{"compound": "hexagonal MgGa", "space_group": "P-6m2", "system": "(11-20)-oriented surface, 9.5 Å film", "method": "r2SCAN", "surface energy [J m⁻²]": 0.7}
{"compound": "tetragonal MnAu3", "space_group": "I4/mmm", "system": "(100)-oriented surface, 8.0 Å film", "method": "HSE06", "remark": "doubtful: it includes the strain energy of another functional's geometry", "surface energy [J m⁻²]": 1.1}